Simulation summary

Calculations on the H-transfer step from adsorbed CH3C(CH)C(CH2)CH3 to the Ru(10-15) surface, CH3C(CH)C(CH2)CH3* → CH3C(C)C(CH2)CH3* + H* with RPBE//rev-vdW-DF2 (remark: not checked against measurements) yield an energy of reaction with all species adsorbed separately of -0.71 eV.
With optB88-vdW//rev-vdW-DF2, we obtain for the elementary step CH* -> C* + H* on the Mo(110) surface (remark: not checked against measurements) an energy of reaction with all species adsorbed separately of 0.04 eV.
With rev-vdW-DF2//r2SCAN+rVV10, we obtain for the reaction Ru(EtCp)(NC4H4) → Ru(NC4H4)* + EtCp* (Ru(EtCp)(NC4H4) = (ethylcyclopentadienyl)(pyrrolyl)ruthenium) on bare Cu(111) (0.88 nm² cell) (remark: not checked against measurements) a final-state energy with products adsorbed, relative to reactants at infinite separation of -0.01 eV.
Calculations on the reaction O-SiH2(NEt2)* → O-SiH2(NHEt)* + CH2=CH2 (alkene elimination; following O-H* + SiH2(NEt2)2 → O-SiH2(NEt2)* + HNEt2; the grafted Si is bonded to one O of the surface) on amorphous SiO2 with 4.1 OH groups per square nanometer (A = 1.45 nm² per surface cell) with RPBE//r2SCAN+rVV10 (remark: not checked against measurements; one patch of a glass that a learned potential made) yield an E_rxn to fully separated products of 0.36 eV, an E_rxn to the isolated products, best site sampled of 0.37 eV, an energy of reaction to the adsorbed products (desorption not included) of 0.59 eV and an energy required to desorb the gaseous product of -0.23 eV.
Calculations on the reaction between surface-bound AlF and H that leaves Al and HF adsorbed on the (110) plane of tungsten with rev-vdW-DF2 (remark: this method puts whole depositions too far uphill) yield an energy of reaction with all species adsorbed separately of 2.41 eV.
With rev-vdW-DF2, we obtain for CH2C(O)CHC(CH2)O* → CH2C(O)CHC(CH)O* + H* on Rh(111) precovered with 3.0 I/nm² (in-plane cell area 1.01 nm²) (remark: not checked against measurements) an energy of reaction with all species adsorbed separately of 0.41 eV.
Calculations on the elementary step C2H5* + O* → CH3CH* + OH* on Ir(111) with RPBE//rev-vdW-DF2 (remark: not checked against measurements) yield an energy of reaction with all species adsorbed separately of 0.19 eV.
Calculations on the reaction GaMe3 → GaMe2* + Me* (GaMe3 = trimethylgallium) on pristine TiN(100) (A = 1.16 nm² per cell) with RPBE//r2SCAN+rVV10 (remark: not checked against measurements) yield a final-state energy with products adsorbed, relative to reactants at infinite separation of 0.75 eV.
Calculations on the etch step (*Si)2SiCl2 → the surface without it + SiCl2(g) (SiCl2 leaving; once the site has reacted with 1 HCl) on Si(111) covered by 1 ML Cl (one per top Si atom) (surface area of 1.15 nm² per cell) with RPBE//r2SCAN+rVV10 (remark: not checked against measurements; includes the strain of a crowded layer) yield a ΔE_rxn before desorption of the products of 0.42 eV.
Calculations on the reaction SiCl3CH3* → SiCl2CH3* + Cl* on Si-terminated ZrSi2(021) (axes c < a < b) with r2SCAN+rVV10//rev-vdW-DF2 (remark: not checked against measurements) yield an energy of reaction with all species adsorbed separately of -1.64 eV.
Calculations on the reaction O-H* + TaCl5 → O-TaCl4* + HCl (first ligand exchange) on hydroxylated monoclinic HfO2(001), with 7.6 bridging OH per nm² (1.06 nm² cell) with rev-vdW-DF2//r2SCAN+rVV10 (remark: not checked against measurements; other bonds change too) yield a reaction energy after desorption of the gaseous product, relative to the separated reactants of -1.40 eV, an energy of reaction from isolated reactants to adsorbed products, before any product desorbs of -1.85 eV and an energy required to desorb the gaseous product of 0.45 eV.